- tetragonal Y3Fe4Ga4 in I-42m, neutral vacancy on the Ga sublattice (VGa), 33-atom cell, chemical potentials of the pure elements: HSE06 (remark: doubtful: it includes the strain energy of another functional's geometry) E_form 1.3 eV
- Hg2AsCl2 in C2/m, neutral Hg vacancy (next to 1 As and 1 Cl), 40-atom cell, from the pure elements: MACE-MPA-0 (machine-learned potential) E_form 1.2 eV
- Rb2VBr6 in Fm-3m, neutral Rb interstitial, 36-atom cell, from the pure elements: r²SCAN (remark: doubtful: it includes the strain energy of another functional's geometry) E_form -2.2 eV
- rhombohedral Au2Ni3Sn2 in R-3m, neutral Au interstitial (Au_i), 28-atom cell, chemical potentials of the pure elements: MS-B86bl (remark: doubtful: it includes the strain energy of another functional's geometry) E_form 0.9 eV
- MgMnBi2S4Cl2 in C2/m, neutral Cl interstitial, 30-atom cell, from the pure elements: BEEF-vdW (remark: not the ground state; doubtful: it includes the strain energy of another functional's geometry) E_form 1.1 eV
- triclinic YAg9Bi2 in P-1, neutral Ag-on-Bi antisite defect (AgBi), 36-atom cell, chemical potentials of the pure elements: HSE06 (remark: doubtful: it includes the strain energy of another functional's geometry) E_form 0.3 eV
- triclinic La6Ge3I5 in P-1, neutral vacancy on the La sublattice (VLa) (next to 4 Ge and 2 I), 28-atom cell, chemical potentials of the pure elements: r2SCAN+SOC (remark: doubtful: it includes the strain energy of another functional's geometry) E_form 4.7 eV
- RhPtSi in F-43m, neutral Si vacancy, 48-atom cell, from the pure elements: GGA-PBEsol E_form 5.0 eV
- orthorhombic Ga2Al2As3Sb in Cmm2, neutral vacancy on the As sublattice (VAs) (site 1 of 2), 32-atom cell, chemical potentials of the pure elements: r²SCAN E_form 3.6 eV
- monoclinic Rh2AsBi in P21/c, neutral As-on-Bi antisite defect (AsBi), 32-atom cell, chemical potentials of the pure elements: r2SCAN+SOC (remark: doubtful: it includes the strain energy of another functional's geometry) E_form -0.3 eV
- Ga3Al3As4Sb2 in Pmm2, neutral Ga interstitial, 24-atom cell, from the pure elements: LDA (remark: doubtful: it includes the strain energy of another functional's geometry) E_form 1.7 eV
- trigonal Ba3ScFe2O9 in P-3m1, neutral vacancy on the O sublattice (VO) (next to 1 Fe), 30-atom cell, chemical potentials of the pure elements: GGA-PBEsol E_form 2.1 eV